Calculated properties

1. ZrCo6SiGe5 [#183], at a pressure of 10 GPa: DFT (PBEsol) V/N 12 Å³ per atom
2. InIr4Zr [#216]: PET-OMat-S (machine-learned potential) V/N 17 Å³ per atom
3. TlGaSeTe [P-6m2], -1.5% uniaxial strain along [1-100]: PET-OMat-S+D3(BJ) (machine-learned potential) V/N 30 Å³ per atom
4. WNb2Hf3N6 [#65], at a pressure of 5 GPa: DFT (PBEsol) V/N 11 Å³ per atom
5. AlPtMo3Nb3 [#146]: DFT (PBE) V/N 16 Å³ per atom
6. PtNiSi2 [Pmn21], +4.5% biaxial strain in the (010) plane: DFT (PBEsol) V/N 14 Å³ per atom
7. Co2RuSi6 [#164], +2% isotropic strain within the (11-20) plane: DFT (r2SCAN) V/N 14 Å³ per atom
8. In2NP [P3m1], -0.8% biaxial strain in the (10-10) plane: PET-OMat-S (machine-learned potential) V/N 21 Å³ per atom